Calculated properties

heavily doped InGaZnO₄ (R3m) in which 1.4×10²¹ silicon atoms per cm³ replace 11.1% of the indium atoms, crystal with separate Ga and Zn layers, neutral dopants in a periodic supercell, undoped r2SCAN lattice parameters, without SOC by HSE06 on r2SCAN geometries (remark: this method missed its lab check) -> conductivity effective mass along c (pristine host, rigid-band model, same electron density) 0.534 m0, optical effective mass for E ⊥ c (pure host, rigid bands, equal electron count) 0.424 m0
heavily lutetium-doped ZnO (P63mc, 2.78% of the zinc replaced, 1.2×10²¹ dopant atoms/cm³), without spin-orbit coupling, periodic arrangement of neutral dopant atoms, undoped bulk r2SCAN cell dimensions by TASK on r2SCAN geometries (remark: the same calculation in HSE06 missed its lab check) -> conductivity effective mass along c (pristine host, rigid-band model, same electron density) 0.447 m0, optical effective mass for E ⊥ c (pure host, rigid bands, equal electron count) 0.467 m0
2H-MoTe2 (P63/mmc) with Ta on 12.5% of the Mo sites (1.6×10²¹ cm⁻³), bulk layered crystal, periodic array of neutral dopants, at the undoped r2SCAN+rVV10 lattice, no spin-orbit coupling by LAK on r2SCAN+rVV10 geometries (remark: the same calculation in HSE06 missed its lab check) -> m*_opt along c (rigid-band model of the undoped host at the same hole density) 2.60 m0, hole optical effective mass perpendicular to c from the rigid bands of the pristine host at equal carrier density 1.12 m0
Si3Ge (P-4m2) with Al on 12.5% of the Ge sites (1.5×10²¹ cm⁻³), ordered alloy, periodic array of neutral dopants, at the undoped r2SCAN lattice, no spin-orbit coupling by LAK on r2SCAN geometries (remark: the same calculation in HSE06 missed its lab check) -> m*_opt along c (rigid-band model of the undoped host at the same hole density) 0.390 m0, hole optical effective mass perpendicular to c from the rigid bands of the pristine host at equal carrier density 0.388 m0
Zn-doped GaN (P63mc, 1.39% of Ga sites substituted, 6.1×10²⁰ cm⁻³), without spin-orbit coupling, periodic arrangement of neutral dopant atoms, undoped bulk r2SCAN cell dimensions by TASK on r2SCAN geometries (remark: the same calculation in HSE06 missed its lab check) -> m*_opt along c (rigid-band model of the undoped host at the same hole density) 1.47 m0, hole optical effective mass perpendicular to c from the rigid bands of the pristine host at equal carrier density 1.41 m0
F-doped SnO₂ (P42/mnm, 2.08% of O sites substituted, 1.1×10²¹ cm⁻³), without spin-orbit coupling, periodic arrangement of neutral dopant atoms, undoped bulk r2SCAN cell dimensions by TASK on r2SCAN geometries (remark: the same calculation in HSE06 missed its lab check) -> conductivity effective mass along c (pristine host, rigid-band model, same electron density) 0.366 m0, optical effective mass for E ⊥ c (pure host, rigid bands, equal electron count) 0.442 m0
O-doped GaN (P63mc, 1.39% of N sites substituted, 6.1×10²⁰ cm⁻³), without spin-orbit coupling, periodic arrangement of neutral dopant atoms, undoped bulk r2SCAN cell dimensions by LAK on r2SCAN geometries (remark: the same calculation in HSE06 missed its lab check) -> conductivity effective mass along c (pristine host, rigid-band model, same electron density) 0.346 m0, optical effective mass for E ⊥ c (pure host, rigid bands, equal electron count) 0.388 m0
ZnO (P63mc) with Ga on 6.25% of the Zn sites (2.6×10²¹ cm⁻³), periodic array of neutral dopants, at the undoped r2SCAN lattice, no spin-orbit coupling by TASK on r2SCAN geometries (remark: the same calculation in HSE06 missed its lab check) -> conductivity effective mass along c (pristine host, rigid-band model, same electron density) 0.545 m0, optical effective mass for E ⊥ c (pure host, rigid bands, equal electron count) 0.567 m0
B-doped 4H-SiC (P6₃mc, 0.781% of Si sites substituted, 3.8×10²⁰ cm⁻³), neutral dopants periodically arranged on hexagonal sites (4 C neighbors, symmetry 3m), undoped lattice constants from r2SCAN, SOC omitted by r2SCAN meta-GGA (remark: the same calculation in HSE06 missed its lab check; another form is close in energy, and other methods may prefer it) -> m*_opt along c (rigid-band model of the undoped host at the same hole density) 1.22 m0, hole optical effective mass perpendicular to c from the rigid bands of the pristine host at equal carrier density 1.17 m0
InGaZnO₄:Al (R3m) at a doping concentration of 7.7×10²⁰ cm⁻³ (6.25% of Zn replaced), crystal with separate Ga and Zn layers, neutral dopants in a periodic supercell, undoped r2SCAN lattice parameters, without SOC by r2SCAN meta-GGA (remark: the same calculation in HSE06 missed its lab check) -> conductivity effective mass along c (pristine host, rigid-band model, same electron density) 0.395 m0, optical effective mass for E ⊥ c (pure host, rigid bands, equal electron count) 0.389 m0
4H-SiC (P63mc) with As on 6.25% of the Si sites (3.0×10²¹ cm⁻³), periodic array of neutral dopants, site beside 4 C (quasi-cubic), at the undoped r2SCAN lattice, site symmetry 3m, no spin-orbit coupling by HSE06 on r2SCAN geometries (remark: this method missed its lab check; another form is close in energy, and other methods may prefer it) -> conductivity effective mass along c (pristine host, rigid-band model, same electron density) 1.37 m0, optical effective mass for E ⊥ c (pure host, rigid bands, equal electron count) 0.377 m0
Si3Ge (P-4m2) with In on 4.17% of the Si sites (1.5×10²¹ cm⁻³), ordered alloy, periodic array of neutral dopants, site beside 2 Si and 2 Ge, at the undoped r2SCAN lattice, site symmetry mm2, no spin-orbit coupling by r2SCAN meta-GGA (remark: the same calculation in HSE06 missed its lab check; another form is close in energy, and other methods may prefer it) -> m*_opt along c (rigid-band model of the undoped host at the same hole density) 0.374 m0, hole optical effective mass perpendicular to c from the rigid bands of the pristine host at equal carrier density 0.373 m0
heavily niobium-doped ZnO (P63mc, 6.25% of the zinc replaced, 2.6×10²¹ dopant atoms/cm³), without spin-orbit coupling, periodic arrangement of neutral dopant atoms, undoped bulk r2SCAN cell dimensions by HSE06 on r2SCAN geometries (remark: this method missed its lab check) -> conductivity effective mass along c (pristine host, rigid-band model, same electron density) 0.538 m0, optical effective mass for E ⊥ c (pure host, rigid bands, equal electron count) 0.557 m0
heavily doped InGaZnO₄ (R3m) in which 3.1×10²¹ tantalum atoms per cm³ replace 25% of the gallium atoms, crystal with separate Ga and Zn layers, neutral dopants in a periodic supercell, undoped r2SCAN lattice parameters, without SOC by HSE06 on r2SCAN geometries (remark: this method missed its lab check; dopant states pin the Fermi level, so the carrier count is an estimate) -> conductivity effective mass along c (pristine host, rigid-band model, same electron density) 0.999 m0, optical effective mass for E ⊥ c (pure host, rigid bands, equal electron count) 0.593 m0
heavily doped InGaZnO₄ (R3m) in which 3.1×10²¹ zirconium atoms per cm³ replace 25% of the indium atoms, crystal with separate Ga and Zn layers, neutral dopants in a periodic supercell, undoped r2SCAN lattice parameters, without SOC by r2SCAN meta-GGA (remark: the same calculation in HSE06 missed its lab check) -> conductivity effective mass along c (pristine host, rigid-band model, same electron density) 1.01 m0, optical effective mass for E ⊥ c (pure host, rigid bands, equal electron count) 0.561 m0
Si₃Ge (space group P-4m2) in which B replaces 3.12% of the Ge atoms (3.8×10²⁰ cm⁻³), ordered alloy supercell, periodic charge-neutral doping, pristine r2SCAN lattice constants, SOC not included by LAK on r2SCAN geometries (remark: the same calculation in HSE06 missed its lab check) -> m*_opt along c (rigid-band model of the undoped host at the same hole density) 0.338 m0, hole optical effective mass perpendicular to c from the rigid bands of the pristine host at equal carrier density 0.341 m0